Computed values

LaPt₂CuAl (space group I-4m2) by r2SCAN => Cu 3d orbital occupancy per atom 9.7, barycentre of the filled part of the Cu 3d band referenced to the Fermi energy -2.71 eV, Al 3p orbital occupancy per atom 2.1, barycentre of the filled part of the Al 3p band referenced to the Fermi energy -3.75 eV
TiVSe2I2 (space group Imm2) by r2SCAN+rVV10 => abs(m_spin) on Ti (SOC) 0.68 Bohr magnetons, abs(m_spin) on V (SOC) 2.00 Bohr magnetons, net spin moment μ_S from a spin-orbit calculation 3.00 μB per formula unit
CaRh6Ge3Si (space group P-6m2) by r2SCAN => CIE L* 78, color coordinate a* 1, CIELAB b* (+ yellow, − blue) 4, metric chroma C*_ab 5
Ag2Au (space group Immm) by r2SCAN => formation energy per atom -0.07 eV atom⁻¹
Sr2Rh4IrSb3 (space group P-4m2) by r2SCAN => magnetic moment per atom 0.00 μ_B/atom
YFeF₆ (space group R-3) by r2SCAN+U => zz component of the Y electric-field-gradient tensor in its principal axis system -0.50 ×10²¹ V/m², EFG asymmetry (Y) 0.00, zz component of the Fe electric-field-gradient tensor in its principal axis system -0.22 ×10²¹ V/m², EFG asymmetry (Fe) 0.00, zz component of the F electric-field-gradient tensor in its principal axis system 7.64 ×10²¹ V/m², EFG asymmetry (F) 0.09
Ag₅SiS₄ (space group Pmmn) by r2SCAN => absorptive part of the interband relative permittivity at 3 eV 3.7, absorptive part of the interband relative permittivity at 5 eV 6.7
Hf₂TiRh (space group P4/mmm) by r2SCAN => bandwidth of hyperbolic dispersion 0.00 eV, mean imaginary part of the interband dielectric function from 800 to 2500 nm 52
LaMoN₃ (space group C2/c) by r2SCAN => Bader partial charge averaged over La sites 2.04 e, Bader partial charge averaged over Mo sites 2.21 e, Bader partial charge averaged over N sites -1.42 e
2H-TaS₂ by r2SCAN+rVV10 => shear elastic modulus 34.9 GPa, E-modulus 86.0 GPa, Poisson's ratio ν 0.23, mass density 6.96 g/cm³, bulk modulus B 36.4 GPa, universal anisotropy index (5G_V/G_R + K_V/K_R − 6) 5.6; vs experiment: density = 6.86 g/cm³ (hexagonal)
Na₂ZnFe(PO₄)₂ (space group P2₁/c) by r2SCAN+U => O 2p orbital occupancy per atom 5.1, oxygen 2p band centre (filled states only, valence band top at zero) -4.25 eV
I-Cu₂MoS₄ by r2SCAN+rVV10 => bulk modulus divided by modulus of rigidity 1.49, longitudinal sound velocity 3.93 km/s, transverse sound velocity 2.34 km/s, Debye-averaged speed of sound 2.59 km/s, T_D 280 K, κ_ph,min 0.63 W m⁻¹ K⁻¹